{"formula": "a-InGaZnO₄ (low density, 4.75 g/cc)", "case": "Zn atom (bonded to 3 O and 1 H; to 4 O without the defect; 1.86 Å from the defect) at an O vacancy holding two H (charge 0; as two H on metals; the missing O was bonded to 1 In and 3 Zn; nearest metals Zn at 1.9 Å, In at 2.0 Å, Zn at 2.1 Å, Zn at 2.9 Å and Zn at 3.1 Å)", "xc": "r2SCAN", "remark": "such values missed their lab check; a learned potential made the glass", "quadrupole coupling C_Q of ⁶⁷Zn [MHz]": 28.2, "field-gradient asymmetry η": 0.20}